Calculated properties

1. VHfGe (#129), (100) face, 3.7 Å film: vdW-DF3-opt1 (remark: doubtful: it includes the strain energy of another functional's geometry) surface energy 2.54 J/m²